Within r²SCAN, a Zn atom (neighbours O at 1.94, 1.95, 1.98 and 2.17 Å; nearest metal In at 3.10 Å; 2.6 Å from the defect) at interstitial H (charge +1; as a hydroxyl; nearest metals Ga at 2.5 Å, Ga at 2.6 Å, Zn at 2.6 Å, In at 2.7 Å and Ga at 2.9 Å) in amorphous InGaZnO4 of low density (5.24 g/cm³) (remark: not checked against measurements; a learned potential made the glass; without the cell's charged background, about 0.2 eV higher per unit of positive charge; with the core hole its sign may differ) is found to have an initial-state Zn 1s core-level binding energy shift relative to the Zn average in the defect-free film of 0.26 eV and an initial-state chemical shift of the Zn 1s XPS binding energy from the same atom's defect-free value of 0.65 eV.